Task: estimate the harmonic transition-state theory on r2SCAN+rVV10//rev-vdW-DF2 result for the SiH2I2* → SiHI2* + H* step on Si-terminated CoSi2(111) at a CH2CHCH2 precoverage of 6.3 nm⁻² (A = 1.12 nm²) (remark: the same calculation in rev-vdW-DF2 missed its lab check on clean surfaces' barriers; the surface itself rearranges; the layer rearranges into a higher form than its reference, and a lower one may exist; the search may have missed a lower arrangement of the layer; the barrier may be too low, as DFT didn't follow the whole path; may be too fast, as any rise to the separated fragments isn't counted).
Answer: log10 k_fwd (s⁻¹) at 200 °C -8.9, log10 k_fwd (s⁻¹) at 300 °C -5.1, log10 k_fwd (s⁻¹) at 400 °C -2.5 and decadic logarithm of the reactive sticking coefficient at 300 °C in the absence of blocking by the layer -18.2

Task: estimate the harmonic transition-state theory on rev-vdW-DF2 result for CH2C(O)O* + O* → CHC(O)O* + OH* on Pt(111) (remark: this method missed its lab check on barriers).
Answer: log10 of the forward rate constant in site⁻¹ s⁻¹ at 200 °C and unit coverages 1.2, log10 of the forward rate constant in site⁻¹ s⁻¹ at 300 °C and unit coverages 3.3, log10 of the forward rate constant in site⁻¹ s⁻¹ at 400 °C and unit coverages 4.8 and log₁₀(k_−1/s⁻¹), reverse step, per site with θ = 1 for each reacting adsorbate, T = 300 °C 2.5

Q: What does harmonic transition-state theory on rev-vdW-DF2 give for the reaction Al(CH3CH(CH2)CH3)2I* → Al(CH3CH(CH2)CH3)I* + CH3CH(CH2)CH3* on Al/Cu-terminated θ-CuAl2(101) (remark: this method missed its lab check on barriers)?
A: The log10 k_fwd (s⁻¹) at 200 °C is 10.2, the log10 k_fwd (s⁻¹) at 300 °C is 10.6, the log10 k_fwd (s⁻¹) at 400 °C is 10.8, the log₁₀(k_−1/s⁻¹), reverse step, per site with θ = 1 for each reacting adsorbate, T = 300 °C is 7.9 and the log10 γ at 300 °C, γ = reaction probability per gas-surface collision is 0.0.

Q: What does harmonic transition-state theory on RPBE//rev-vdW-DF2 give for the reaction Ru(dmpd)2* + O* → Ru(dmpd)* + CH3C(CH2)CHC(CH2)(CH3)O* on Ru(10-15) precovered with 5.9 O per nm² (1.69 nm² cell, dmpd: 2,4-dimethylpentadienyl) (remark: the layer rearranges into a higher form than its reference, and a lower one may exist; the search may have missed a lower arrangement of the layer; DFT didn't follow the whole path; may be too fast, as any rise to the separated fragments isn't counted)?
A: The log10 of the forward rate constant in site⁻¹ s⁻¹ at 200 °C and unit coverages is 4.9, the log10 of the forward rate constant in site⁻¹ s⁻¹ at 300 °C and unit coverages is 6.7 and the log10 of the forward rate constant in site⁻¹ s⁻¹ at 400 °C and unit coverages is 7.9.

Task: estimate the harmonic transition-state theory on optB88-vdW//rev-vdW-DF2 result for Si2H6* → 2 SiH3* on Cl-precovered Mo(321) (7.2 Cl/nm²) (A = 1.11 nm²) (remark: the same calculation in rev-vdW-DF2 missed its lab check on clean surfaces' barriers; the layer rearranges into a higher form than its reference, and a lower one may exist; an adsorbed state may be short-lived; it may split as it lands; only an estimate, as no saddle converged).
Answer: log10 k_fwd (s⁻¹) at 200 °C 9.5, log10 k_fwd (s⁻¹) at 300 °C 10.0 and log10 k_fwd (s⁻¹) at 400 °C 10.4

Task: estimate the harmonic transition-state theory on RPBE//rev-vdW-DF2 result for the reaction HCOOH* → HCO* + OH* on Ir(211) precovered with 1.6 (Cp) per nm² (1.82 nm² cell).
Answer: log10 k_fwd (s⁻¹) at 200 °C 5.3, log10 k_fwd (s⁻¹) at 300 °C 6.4, log10 k_fwd (s⁻¹) at 400 °C 7.2 and log₁₀(k_−1/s⁻¹), reverse step, per site with θ = 1 for each reacting adsorbate, T = 300 °C -0.2

Task: estimate the harmonic transition-state theory on r2SCAN+rVV10//rev-vdW-DF2 result for the dissociation of adsorbed AlF into adsorbed Al and F on the Al-terminated NiAl(100) surface (remark: the same calculation in rev-vdW-DF2 missed its lab check on barriers).
Answer: log10 k_fwd (s⁻¹) at 200 °C 5.7, log10 k_fwd (s⁻¹) at 300 °C 6.8, log10 k_fwd (s⁻¹) at 400 °C 7.6, log₁₀(k_−1/s⁻¹), reverse step, per site with θ = 1 for each reacting adsorbate, T = 300 °C 3.7 and log10 γ at 300 °C, γ = reaction probability per gas-surface collision 0.0

Q: What does harmonic transition-state theory on RPBE//rev-vdW-DF2 give for decomposition of adsorbed CHCO to adsorbed CH and adsorbed CO on the Rh(100) surface?
A: The log10 k_fwd (s⁻¹) at 200 °C is 10.0, the log10 k_fwd (s⁻¹) at 300 °C is 10.5, the log10 k_fwd (s⁻¹) at 400 °C is 10.8 and the log₁₀(k_−1/s⁻¹), reverse step, per site with θ = 1 for each reacting adsorbate, T = 300 °C is -0.9.

Q: What does harmonic transition-state theory on RPBE//rev-vdW-DF2 give for AlI3(ad) → AlI2(ad) + I(ad) on Al/Rh-terminated RhAl(110) precovered with 5.9 × 10¹⁴ Cl atoms/cm² (A = 1.01 nm²) (remark: an adsorbate has partly split; a ligand has nearly left the adsorbed molecule; the saddle has no imaginary mode on a rigid slab; may be too fast, as any rise to the separated fragments isn't counted)?
A: The log10 k_fwd (s⁻¹) at 200 °C is 8.4, the log10 k_fwd (s⁻¹) at 300 °C is 9.1 and the log10 k_fwd (s⁻¹) at 400 °C is 9.6.

Q: What does harmonic transition-state theory on r2SCAN+rVV10//rev-vdW-DF2 give for the reaction Al(CH3)3* → Al(CH3)2* + CH3* on Al-terminated RuAl(100) precovered with 1.9 dmbd per nm² (1.61 nm² cell, dmbd: 2,3-dimethylbutadiene) (remark: the same calculation in rev-vdW-DF2 missed its lab check on clean surfaces' barriers)?
A: The log10 k_fwd (s⁻¹) at 200 °C is -0.1, the log10 k_fwd (s⁻¹) at 300 °C is 2.3, the log10 k_fwd (s⁻¹) at 400 °C is 3.9 and the decadic logarithm of the reactive sticking coefficient at 300 °C in the absence of blocking by the layer is -6.3.

Task: estimate the harmonic transition-state theory on RPBE//rev-vdW-DF2 result for the surface reaction Ta(CH3)2(NH2)Cl2(a) → Ta(CH3)2(NH)Cl2(a) + H(a) on the N termination of ε-TaN(10-11) (remark: a bond is so stretched that an adsorbate may be little more than its pieces; the barrier may be far too high, as the path may not begin at the reactant's lowest pose).
Answer: log10 k_fwd (s⁻¹) at 200 °C 3.8, log10 k_fwd (s⁻¹) at 300 °C 5.7 and log10 k_fwd (s⁻¹) at 400 °C 7.1

Q: What does harmonic transition-state theory on RPBE//rev-vdW-DF2 give for the reaction COH* → CO* + H* on Al-terminated D023-ZrAl3(110)?
A: The log10 k_fwd (s⁻¹) at 200 °C is 9.0, the log10 k_fwd (s⁻¹) at 300 °C is 9.7, the log10 k_fwd (s⁻¹) at 400 °C is 10.3 and the log₁₀(k_−1/s⁻¹), reverse step, per site with θ = 1 for each reacting adsorbate, T = 300 °C is -2.5.